Computed values

crystal & space group & functional & remark & energy of formation [eV/atom] \\
\hline
Mg3CdHgSeTe4 & Cm & PET-OMAD-S (machine-learned potential) & - & -0.6 \\
MoNiSi & Imma & PET-OMat-S (machine-learned potential) & - & -0.5 \\
Mg6S8Sn & Fm-3m & TM & - & -1.4 \\
Ge2BiSbTe5 & Cm & PBEsol & - & -0.1 \\
Ca2O6TiZr & C2/m & r²SCAN+D3(BJ)-ATM & - & -3.5 \\
Ag3Rb3Sb2 & R-3m & r2SCAN & - & -0.4 \\
CGe4Si5 & I-4m2 & PBEsol & - & 0.2 \\
Li2O4PTl & I-42m & SevenNet-0 (machine-learned potential) & - & -2.0 \\
Ca2I2Te & R-3m & r²SCAN+rVV10 & - & -2.0 \\
Cl6FrRbTi & F-43m & r2SCAN & - & -2.1 \\
CCl2In2 & P-3m1 & PET-MAD-S 1.6 (machine-learned potential) & - & -0.3 \\
Au2MgSi2Ti & P-6m2 & LDA & doubtful: it includes the strain energy of another functional's geometry & -0.5 \\
Ba2CuMoN & P4/mmm & LDA & doubtful: it includes the strain energy of another functional's geometry & 0.0 \\
Hf3P4V & P3m1 & r²SCAN+rVV10 & - & -1.3 \\
BaAgGe3 & I4mm & LDA & - & -0.4 \\
MoN3Y & Ama2 & r2SCAN & - & -1.1 \\
GeTe2 (germanium ditelluride) & Pbcn & optB86b-vdW & doubtful: it includes the strain energy of another functional's geometry & 0.0 \\
Rh4RuTi5 & P4/mmm & optB88-vdW & - & -0.7 \\
Al2In4NSb5 & Pm & mBEEF & doubtful: it includes the strain energy of another functional's geometry & -0.1 \\
CNbW & P4/nmm & r2SCAN & - & -0.4 \\
MgAg2Sn & P4/mmm & PBEsol & - & -0.2 \\
La2Sc & I4/mmm & r2SCAN & - & 0.1 \\
Co3NiMn4 & Im-3m & r²SCAN+rVV10 & - & -0.2 \\
CdI2O2Pb2 & C2/m & r²SCAN+rVV10 & - & -1.2 \\
Ge3Ir2Si & Pm & PBEsol & - & -0.3 \\
BaGeTe2 & R-3m & LDA & - & -0.8 \\
AuZn2Zr3 & P4/mmm & PBEsol & - & -0.4 \\
Mo2Zr5 & I4/mmm & HSE06 & - & 0.1 \\
AuGaMgSe3 & Cm & LDA & doubtful: it includes the strain energy of another functional's geometry & -0.6 \\
Ba2NbS2Se2 & I4/mmm & PBEsol & - & -1.7 \\
Br2ClIn & P1 & PET-MAD-S 1.6+D3(BJ) (machine-learned potential) & - & -1.3 \\
AsNb3Sb3Ta & Pmm2 & r2SCAN & - & -0.3 \\